Computed values

LaLu2F3At6 (Cm) by PET-MAD-S 1.6+D3(BJ) (machine-learned potential) => mean atomic volume 29.6 Å^3/atom